Computed values

transition-state theory on rev-vdW-DF2//r2SCAN+rVV10 (no better than guessing on published processes) predicts that the initial uptake of bis(acetylacetonato)dicarbonylruthenium with no inhibitor on Cu2O(100) (native Cu oxide model, 5.6 bridging OH/nm²) vs. a-SiO2 (4.1 OH/nm²) (precursor at 10 Pa) (remark: this method missed its lab check on sticking probabilities; first steps on ideal surfaces, not a film's selectivity; one patch of a glass that a learned potential made; the slab has a lower form; this approach missed its lab check on selectivity; uptake on SiO2 is rough; uptake on oxidised Cu is rough) has a log10 of the uptake rate on oxidised Cu over that on SiO2 (250 °C) of -0.6 and a log10 of the uptake rate on oxidised Cu over that on SiO2 (350 °C) of -1.3.